4H-SiC (P63mc), Al on C's site, on the hexagonal site of C, net spin 2 μB at charge +1 and 1 μB at charge 0 / HSE06 + one-dimensional multiphonon theory (remark: the same atoms are lower as another defect; the spin is unsure; from an extrapolated curve; other routes probably dominate; such values missed their lab check badly, and real capture can be far faster) / direct multiphonon capture cross-section at 150 K (hole capture at charge 0): 9.3e-19 cm² / direct multiphonon capture cross-section at 450 K (hole capture at charge 0): 2e-18 cm² / direct multiphonon capture coefficient at 300 K (hole capture at charge 0): 1e-11 cm³/s / activation energy of the capture cross-section near 300 K (hole capture at charge 0): 0.02 eV
Si-I, Ge–vacancy pair, M_tot = 1 μ_B at q = +1, M_tot = 0 μ_B at q = 0 / HSE06 + one-dimensional multiphonon theory (remark: the spin is unsure; a lower electronic state was found; such values missed their lab check badly, and real capture can be far faster) / direct multiphonon capture cross-section at 150 K (hole capture at charge 0): 2e-14 cm² / direct multiphonon capture cross-section at 450 K (hole capture at charge 0): 2.4e-14 cm²
rocksalt MgO, Pb-on-Mg substitution, M_tot = 1 μ_B at q = +1, M_tot = 0 μ_B at q = 0 / HSE06 + one-dimensional multiphonon theory (remark: other routes probably dominate; such values missed their lab check badly, and real capture can be far faster) / direct multiphonon capture cross-section at 150 K (hole capture at charge 0): 2.1e-24 cm² / direct multiphonon capture cross-section at 450 K (hole capture at charge 0): 7e-24 cm² / direct multiphonon capture coefficient at 300 K (hole capture at charge 0): 2.1e-17 cm³/s / activation energy of the capture cross-section near 300 K (hole capture at charge 0): 0.04 eV